First-principles data

According to PBE, the (001) surface of B20 RhSi in P213 (4.7 Å film) has a mean nearest-neighbour distance of 2.419 Å, a slab thickness between the outermost nuclei of 2.935 Å and a shortest interatomic distance of 2.414 Å.
At the PBEsol level, the (010) surface of TiIrSi2 in Pmc21 (4.6 Å film) shows a mean nearest-neighbour distance of 2.423 Å, a slab thickness between the outermost nuclei of 3.904 Å and a shortest interatomic distance of 2.344 Å.
At the r2SCAN level, the ordered Mg0.5Zn0.5O(11-20) surface in P3m1 (slab thickness = 9.8 Å) shows a mean nearest-neighbour distance of 1.925 Å, a slab thickness between the outermost nuclei of 8.187 Å and a shortest interatomic distance of 1.865 Å.
At the PBEsol level, the NbSbF(11-20) surface in R3m (slab thickness = 4.6 Å) shows a mean nearest-neighbour distance of 2.342 Å, a slab thickness between the outermost nuclei of 3.162 Å and a shortest interatomic distance of 2.113 Å.
At the PBEsol level, the (110) surface of Pd in Fm-3m (11.0 Å film) shows a mean nearest-neighbour distance of 2.679 Å, a slab thickness between the outermost nuclei of 9.400 Å and a shortest interatomic distance of 2.658 Å.
At the PBE level, the (110) surface of CoNiAl2 in Pmm2 (6.5 Å film) shows a mean nearest-neighbour distance of 2.433 Å, a slab thickness between the outermost nuclei of 4.674 Å and a shortest interatomic distance of 2.372 Å.
According to PBE, the CoNiCu(110) surface in I4mm (slab thickness = 7.1 Å) has a mean nearest-neighbour distance of 2.423 Å, a slab thickness between the outermost nuclei of 5.337 Å and a shortest interatomic distance of 2.379 Å.
At the PBEsol level, the Nb2CN(11-20) surface in R-3m (slab thickness = 9.4 Å) shows a mean nearest-neighbour distance of 2.103 Å, a slab thickness between the outermost nuclei of 7.804 Å and a shortest interatomic distance of 2.036 Å.
At the PBE level, the HfGeO4(100) surface in Cmmm (slab thickness = 13.1 Å) shows a mean nearest-neighbour distance of 1.924 Å, a slab thickness between the outermost nuclei of 12.72 Å and a shortest interatomic distance of 1.801 Å.
At the PBE level, the (001) surface of W3Mo2Si10 in Fmmm (11.4 Å film) shows a mean nearest-neighbour distance of 2.550 Å, a slab thickness between the outermost nuclei of 9.178 Å and a shortest interatomic distance of 2.514 Å.
At the PBEsol level, the HfWTe8(100) surface in P422 (slab thickness = 19.4 Å) shows a mean nearest-neighbour distance of 2.833 Å, a slab thickness between the outermost nuclei of 17.12 Å and a shortest interatomic distance of 2.805 Å.
At the PBEsol level, the AuCu2Sn3(100) surface in C2/m (slab thickness = 10.9 Å) shows a mean nearest-neighbour distance of 2.622 Å, a slab thickness between the outermost nuclei of 9.314 Å and a shortest interatomic distance of 2.585 Å.
According to PBE, the (110) surface of ZrSiO4 in I41/amd (9.4 Å film) has a mean nearest-neighbour distance of 1.730 Å, a slab thickness between the outermost nuclei of 8.963 Å and a shortest interatomic distance of 1.632 Å.
According to PBEsol, the K4PtPd(11-20) surface in R-3m (slab thickness = 5.4 Å) has a mean nearest-neighbour distance of 3.116 Å, a slab thickness between the outermost nuclei of 2.814 Å and a shortest interatomic distance of 3.091 Å.
According to PBE+D3(BJ), an isolated sheet of AgCuI2 in P21/m (2L) has a mean nearest-neighbour distance of 2.705 Å, a vertical height h between the lowest and highest atoms of 10.00 Å and an average interlayer spacing of 6.210 Å.
According to PBE, the ordered In0.5Sc0.25Al0.25N(010) surface in Cm (slab thickness = 3.4 Å) has a mean nearest-neighbour distance of 1.918 Å, a slab thickness between the outermost nuclei of 2.749 Å and a shortest interatomic distance of 1.792 Å.
At the PBEsol level, an isolated sheet of ordered Zr0.5Ti0.5S1.25Se0.75 shows a mean nearest-neighbour distance of 2.472 Å, a vertical height h between the lowest and highest atoms of 3.205 Å, a cell parameter a of 6.130 Å, a b of 7.053 Å and an average distance d_avg from Ti to the 6 nearest atoms of 2.473 Å.
At the PBEsol level, the lacunar spinel GaNb4Se8(001) surface (slab thickness = 15.5 Å) shows a mean nearest-neighbour distance of 2.483 Å, a slab thickness between the outermost nuclei of 13.37 Å and a shortest interatomic distance of 2.438 Å.
According to PBEsol, a (001) slab of TiSi2 (~11 Å thick, outermost Ti replaced by Zr) has a mean nearest-neighbour distance of 2.537 Å, a vertical height h between the lowest and highest atoms of 8.928 Å and a nearest-neighbor distance between a substituted site and the rest of the film of 2.716 Å.
At the PBE+D3(BJ) level, an isolated sheet of 4H-SnS2 (layer number N = 1) shows a mean nearest-neighbour distance of 2.583 Å, a vertical height h between the lowest and highest atoms of 2.969 Å and a cell parameter a of 3.662 Å.
At the PBEsol level, the ordered NiGe0.5Si0.5(010) surface in P21/m (slab thickness = 10.1 Å) shows a mean nearest-neighbour distance of 2.270 Å, a slab thickness between the outermost nuclei of 8.574 Å and a shortest interatomic distance of 2.222 Å.
At the PBEsol level, the Co2Si(001) surface in Pnma (slab thickness = 10.5 Å) shows a mean nearest-neighbour distance of 2.282 Å, a slab thickness between the outermost nuclei of 9.290 Å and a shortest interatomic distance of 2.215 Å.
According to PBEsol, the D022 VAl3(100) surface in I4/mmm (slab thickness = 3.7 Å) has a mean nearest-neighbour distance of 2.635 Å, a slab thickness between the outermost nuclei of 1.919 Å and a shortest interatomic distance of 2.584 Å.
According to r2SCAN, the (100) surface of PtCu2 in P21/m (8.9 Å film) has a mean nearest-neighbour distance of 2.481 Å, a slab thickness between the outermost nuclei of 7.478 Å and a shortest interatomic distance of 2.444 Å.
At the PBE level, the ordered ReSi0.5Ge0.5(100) surface in P21 (slab thickness = 4.9 Å) shows a mean nearest-neighbour distance of 2.470 Å, a slab thickness between the outermost nuclei of 3.682 Å and a shortest interatomic distance of 2.388 Å.
According to PBEsol, a (110) film of AlAs (about 8 Å thick, with P for the outermost As) has a mean nearest-neighbour distance of 2.372 Å, a vertical height h between the lowest and highest atoms of 6.211 Å and a nearest-neighbor distance between a substituted site and the rest of the film of 2.352 Å.
At the PBE level, the wurtzite AlP(10-10) surface (slab thickness = 10.1 Å) shows a mean nearest-neighbour distance of 2.335 Å, a slab thickness between the outermost nuclei of 8.260 Å and a shortest interatomic distance of 2.264 Å.
According to PBEsol, the Ti3CN2(001) surface in Immm (slab thickness = 9.0 Å) has a mean nearest-neighbour distance of 2.053 Å, a slab thickness between the outermost nuclei of 7.394 Å and a shortest interatomic distance of 2.008 Å.
According to rev-vdW-DF2, an isolated sheet of NiSnBr6 in R3 (layer number N = 1) has a mean nearest-neighbour distance of 2.554 Å, a vertical height h between the lowest and highest atoms of 2.990 Å and a cell parameter a of 6.519 Å.
According to PBEsol, the Ta2BP(11-20) surface in R-3m (slab thickness = 5.0 Å) has a mean nearest-neighbour distance of 2.282 Å, a slab thickness between the outermost nuclei of 3.885 Å and a shortest interatomic distance of 2.141 Å.
At the PBE level, the IrCuAl3(11-20) surface in P3m1 (slab thickness = 4.2 Å) shows a mean nearest-neighbour distance of 2.493 Å, a slab thickness between the outermost nuclei of 2.220 Å and a shortest interatomic distance of 2.469 Å.
According to rev-vdW-DF2, a sheet of PbBr2 in Cmce (3 layers) has a mean nearest-neighbour distance of 3.052 Å, a vertical height h between the lowest and highest atoms of 16.44 Å and an average interlayer spacing of 6.514 Å.